First-principles data

With r²SCAN+rVV10, we obtain for GeNbO3F (space group P2_1/c, #14) a calculated minimum direct band gap of 2.83 eV.
Calculations on Na2MgAl2SiO4(PO4)2 (space group I4_1/acd, #142) with HSE06 yield a calculated minimum direct band gap of 7.30 eV.
Calculations on ScAl2BO6 (space group Pnma, #62) with HSE06 yield a calculated minimum direct band gap of 6.76 eV.
With HSE06, we obtain for Ti5O7N2 (space group C2/m, #12) a calculated minimum direct band gap of 2.59 eV, a D_calc of 3.96 g/cm3 and a ΔE vs. competing phases of 51 meV per atom.